DFT results

When Al5Rh [P-62m] is calculated with HISS, the volume is 14.8 Å^3/atom.